First-principles data

ordered Si0.5Ge0.5 [R-3m, #166]
functional: MACE-MPA-0 (machine-learned potential)
minimum optical phonon frequency ω_min at the Γ point (imaginary modes negative): 99.66 1/cm

Cd2ScAl3O8 [R-3m, #166]
functional: MACE-MPA-0 (machine-learned potential)
minimum optical phonon frequency ω_min at the Γ point (imaginary modes negative): 121.2 1/cm

elemental bismuth-I
functional: PET-OMAD-S (machine-learned potential)
minimum optical phonon frequency ω_min at the Γ point (imaginary modes negative): 64.21 1/cm

ordered W0.75Mo0.25O3 [P4, #75], -3% (100) biaxial strain
functional: DFT-PBEsol
minimum optical phonon frequency ω_min at the Γ point (imaginary modes negative): -213.4 1/cm

HfWSiPd [Pmmm], at 5 GPa
functional: SevenNet-l3i5 (machine-learned potential)
remark: doubtful: it relaxed to a cell whose proportions differ from the given one's by over 8%
minimum optical phonon frequency ω_min at the Γ point (imaginary modes negative): 82.27 1/cm

TaNb2VO10 [Amm2, #38]
functional: DFT-r2SCAN
minimum optical phonon frequency ω_min at the Γ point (imaginary modes negative): -119.9 1/cm

K4ZnAs2 [R-3m]
functional: DFT-PBEsol
minimum optical phonon frequency ω_min at the Γ point (imaginary modes negative): 36.87 1/cm

titanium disulphide (TiS2), two-dimensional structure
functional: DFT (LDA)
minimum optical phonon frequency ω_min at the Γ point (imaginary modes negative): 184.4 1/cm

ordered In0.5Ga0.5Se [R3m, #160], +3% (0001) biaxial strain
functional: PBE+D3(BJ)
minimum optical phonon frequency ω_min at the Γ point (imaginary modes negative): 46.02 1/cm

cubic trilithium bismuthide, -2.25% strain applied along the [111] axis
functional: DFT-r2SCAN
minimum optical phonon frequency ω_min at the Γ point (imaginary modes negative): 156.6 1/cm

Ti5Nb [Pmmm, #47]
functional: PET-MAD-S 1.6 (machine-learned potential)
remark: doubtful: it relaxed to a cell whose proportions differ from the given one's by over 8%
minimum optical phonon frequency ω_min at the Γ point (imaginary modes negative): 28.49 1/cm

GeTi3O8 [P-4m2, #115], in the unit cell of HfTi3O8
functional: DFT-PBE
minimum optical phonon frequency ω_min at the Γ point (imaginary modes negative): 49.49 1/cm
orientationally averaged electronic relative permittivity ε_r,∞: 6.213
zero-frequency electronic refractive index (directional average): 2.493
signed birefringence (n_ε − n_ω): -0.023